First-principles data

| formula | space group | case | functional | remark | result |
|---|---|---|---|---|---|
| InAl₅P₂Sb₄ | #8 | - | PET-MAD-S 1.6 (machine-learned potential) | - | B_0 57 GPa |
| Ca2V3O8 | C2/m | -1.5% biaxial strain in the (001) plane | PBEsol | - | volume per atom 11.5 Å³ per atom |
| AgYS₂O₈ | #12 | - | PBEsol | - | electron effective mass m* 0.70 m_e |
| InTiTe₂ | #123 | - | LDA | doubtful: it includes the strain energy of another functional's geometry | E_f -0.20 eV/atom |
| ZrSnSi₂O₈ | #82 | biaxial ε_∥ = +1.5%, (001) plane | r2SCAN | doubtful | hole conductivity effective mass (directional harmonic mean) 1.701 m_e |
| Sc₄Po₃Te | #221 | - | PET-MAD-S 1.6 (machine-learned potential) | - | longitudinal wave velocity of the polycrystalline aggregate 3.522 km s⁻¹; shear sound speed (polycrystalline) 1.792 km s⁻¹; Debye temperature derived from elastic moduli 199.1 K |
| KZnBi | P4/nmm | - | PBEsol | - | min. optical phonon freq. at Γ (imag. as negative) 21.77 cm^-1 |
| GaAlSe₃ | #36 | +2% [001] uniaxial strain, lateral dimensions fixed | BEEF-vdW | doubtful: it relaxed to a cell whose proportions differ from the given one's by over 8% | electron effective mass m* 0.20 m_e |